Calculated properties

Calculations on Au7Ag2 (space group P-31m) with PBEsol+D3(BJ) yield a DOS near E_F (about ±0.2 eV) of 0.253 states/eV per atom.

With r²SCAN-L, we obtain for AgAuCu3In (space group P3m1) a DOS near E_F (about ±0.2 eV) of 0.284 states/eV per atom.

With WC, we obtain for AlB2-type tantalum diboride (uniaxial strain ∥ [0001]: -1.5%) a DOS near E_F (about ±0.2 eV) of 0.323 states/eV per atom and a mean Fermi velocity ⟨v_F⟩ of 8.885 10⁵ m/s.

Calculations on L21 AlCo2Mn (-1.6% isotropic strain within the (110) plane) with PBEsol yield a DOS near E_F (about ±0.2 eV) of 0.497 states/eV per atom, a mean Fermi velocity ⟨v_F⟩ of 1.534 10⁵ m/s, a spin polarization around the Fermi energy of 88.44 %, a largest single-site spin moment (m_max) of 2.568 μ_B, a strain energy of 8.489 meV atom⁻¹ and a mean in-plane stress σ_∥ (positive = tensile) of -7.871 GPa.

Calculations on NiAs-type titanium monoantimonide with r²SCAN+SOC yield a DOS near E_F (about ±0.2 eV) of 0.765 states/eV per atom.

With HSEsol, we obtain for cubic Cu7Au (space group Fm-3m) a DOS near E_F (about ±0.2 eV) of 0.232 states/eV per atom.

With rVV10, we obtain for rhombohedral niobium disulphide (space group R-3m) (uniaxial strain ∥ [1-100]: +3%) a DOS near E_F (about ±0.2 eV) of 0.679 states/eV per atom, a mean Fermi velocity ⟨v_F⟩ of 3.982 10⁵ m/s, a strain energy of 6.953 meV atom⁻¹ and an axial stress under uniaxial loading (tensile positive) of 3.637 GPa.

With WC, we obtain for TaAg3 (space group Pm-3m) a DOS near E_F (about ±0.2 eV) of 1.830 states/eV per atom and a mean Fermi velocity ⟨v_F⟩ of 2.190 10⁵ m/s.

Calculations on monoclinic Al4Pt2Ir (space group C2/m) with r2SCAN yield a DOS near E_F (about ±0.2 eV) of 0.305 states/eV per atom.

Calculations on tetragonal Cu4Sc3 (space group I4/mmm) (+0.8% isotropic strain within the (001) plane) with GAM yield a DOS near E_F (about ±0.2 eV) of 0.837 states/eV per atom, a spin polarization around the Fermi energy of 14.72 % and a largest single-site spin moment (m_max) of 0.150 μ_B.

Calculations on Nb2Se3 (space group P21/m) (+3.6% biaxial strain in the (100) plane) with r2SCAN yield a DOS near E_F (about ±0.2 eV) of 0.507 states/eV per atom, a strain energy of 22.80 meV atom⁻¹ and a mean in-plane stress σ_∥ (positive = tensile) of 4.481 GPa.

Calculations on hexagonal Bi2Zn (space group P6/mmm) with PBEsol+SOC yield a DOS near E_F (about ±0.2 eV) of 0.574 states/eV per atom.